Computed values

[HSE06 hybrid DFT] beta-gallium(III) oxide, C-C pair (CO–CO), charge +1, spin 1/2, on the O site with 3 Ga at a mean 1.91 Å and the O site with 3 Ga at a mean 1.91 Å, about Ci symmetry, nucleus: Ga with 3 O at 1.81 to 1.87 Å and 1 C at 1.97 Å, 1.97 Å from the atom with the most spin, mean of 2 alike (remark: the isotropic part lacks core polarization): isotropic hyperfine parameter a(⁶⁹Ga) = 687 MHz, axial hyperfine coupling constant b of ⁶⁹Ga (with A∥ = a + 2b) = 36.2 MHz